When the gas-phase reaction Sn(NHtBu)4 → Sn(NHtBu)3 + NHtBu is calculated with a collision-limit estimate on r²SCAN-D4//PBE0-D3(BJ) (remark: not checked against measurements), the log10 of the upper-bound first-order rate constant (s⁻¹) in the high-pressure limit at 200 °C is -4.4, the log10 of the upper-bound first-order rate constant (s⁻¹) in the high-pressure limit at 300 °C is 0.0 and the log10 of the upper-bound first-order rate constant (s⁻¹) in the high-pressure limit at 400 °C is 3.1.
We ran a collision-limit estimate on ωB97M-V//PBE0-D3(BJ) on the gas-phase reaction GaCl2(NiPr2) → GaCl2 + NiPr2 (remark: not checked against measurements) and found that its log10 of the upper-bound first-order rate constant (s⁻¹) in the high-pressure limit at 200 °C is -13.4, its log10 of the upper-bound first-order rate constant (s⁻¹) in the high-pressure limit at 300 °C is -7.6 and its log10 of the upper-bound first-order rate constant (s⁻¹) in the high-pressure limit at 400 °C is -3.4.
When the gas-phase reaction Te(vinyl)2 → Te(vinyl) + vinyl is calculated with a collision-limit estimate on r²SCAN-D4//PBE0-D3(BJ) (remark: not checked against measurements), the log10 of the upper-bound first-order rate constant (s⁻¹) in the high-pressure limit at 200 °C is -7.6, the log10 of the upper-bound first-order rate constant (s⁻¹) in the high-pressure limit at 300 °C is -3.0 and the log10 of the upper-bound first-order rate constant (s⁻¹) in the high-pressure limit at 400 °C is 0.2.
We ran a collision-limit estimate on ωB97M-V//PBE0-D3(BJ) on the gas-phase reaction B(NMe2)2(OiPr) → B(NMe2)(OiPr) + NMe2 (remark: not checked against measurements) and found that its log10 of the upper-bound first-order rate constant (s⁻¹) in the high-pressure limit at 200 °C is -29.8, its log10 of the upper-bound first-order rate constant (s⁻¹) in the high-pressure limit at 300 °C is -20.9 and its log10 of the upper-bound first-order rate constant (s⁻¹) in the high-pressure limit at 400 °C is -14.8.